DFT results

* melt-quenched amorphous InGaZnO₄ (quench rate 3 K/ps), O atom (bonded to 1 In, 1 Ga and 1 Zn; 3.84 Å from the defect) at an O vacancy holding two H (charge +2; as one H on metal and a hydroxyl; the missing O was bonded to 1 In, 1 Ga and 1 Zn; nearest metals In at 2.0 Å, Ga at 2.0 Å, Zn at 2.5 Å, Zn at 2.9 Å and Ga at 2.9 Å): LAK on r2SCAN geometries (remark: such values missed their lab check; a learned potential made the glass) oxygen-17 quadrupolar coupling C_Q 3.67 MHz